ZrCs2Cl4Br2 in C2/m, No. 12 was studied in vdW-DF2, where its formation energy equals -2.21 eV per atom.

HfSSe in C2/m, No. 12 was studied in optPBE-vdW, where its formation energy equals -1.56 eV per atom.

Zr5Ru in Cmmm was studied in r²SCAN, where its density equals 7.241 g/cm³, its mean distance to the nearest neighbour equals 2.877 Å, its lattice constant a equals 5.002 Å, its lattice constant b equals 15.30 Å, its lattice constant c equals 3.340 Å and its mean distance from the Zr site to its first shell of neighbours equals 3.256 Å.

the lanthanum copper aluminum silicide LaCuAlSi2 in I-4m2, No. 119 was studied in LDA+SOC, where its density of states within about 0.2 eV of the Fermi level equals 0.427 states/eV per atom.